Calculated properties

* CoNi7Si16H (#107), spin polarization neglected: DFT-r2SCAN volume 12.5 Å³ per atom
* Li4ZnGe2Te3S4 (#5): r2SCAN+rVV10 volume 23.4 Å³ per atom
* Zn5SbO7F (#44): DFT-HSE06 volume 11.4 Å³ per atom
* WBSe3 (#164): rev-vdW-DF2 volume 18.8 Å³ per atom
* Ge3As2Te6 (R-3m): r2SCAN+rVV10 volume 27.1 Å³ per atom
* ZnGa2GeN4 (#121): DFT-HSE06 volume 11.3 Å³ per atom
* Sc3HfN (#164): DFT-r2SCAN volume 18.9 Å³ per atom
* ZrTaO3F3 (#62): r2SCAN+rVV10 volume 16.0 Å³ per atom